DFT results

1. Ga2O3 in the amorphous phase, quenched structure 6, no defects: HSE06 ΔSCF on r2SCAN geometries (remark: such values missed their lab check; a learned potential made the glass) shift of the average ΔBE (O 1s − Ga 2p) from its value in crystalline β-Ga2O3 -0.03 eV